First-principles data

CaTi2SnO6 (space group P4/mmm) / PBEsol / incompressibility: 190 GPa
monoclinic GeO4Si (space group C2), +3% isotropic strain within the (010) plane / MACE-MPA-0 (machine-learned potential) / energy relative to the unstrained structure: 8.337 meV atom⁻¹ / mean in-plane stress σ∥ (positive = tensile): 2.719 GPa
cubic perovskite O3PbTi / HSE06 / calculated E_gap: 2.69 eV
Cd2SnSiN4 (space group Pc) / PBEsol (remark: doubtful: it includes the strain energy of another functional's geometry) / formation energy from the elements: -0.20 eV per atom